DFT results

Crystal  Symmetry  System  Functional  Remark  Result
iron tetraboride  P63/mmc  (10-10) face, thickness t = 9.9 Å  BEEF-vdW  doubtful: it includes the strain energy of another functional's geometry  γ_surf 2.47 J/m^2
Sn3Ge3Si  Cm  -  DFT-r2SCAN  -  mean density of states in a window of roughly ±0.4 eV centred on E_F 0.049 states/eV per atom
ScSb3Se6  P1  neutral Se vacancy (site 2 of 6), 30-atom cell  HSE06+D3(BJ)  -  theoretical ε(lowest unoccupied) − ε(highest occupied) 0.129 eV
SrCa2O3  P-3m1  -  DFT (LDA)  -  bulk modulus K 118 GPa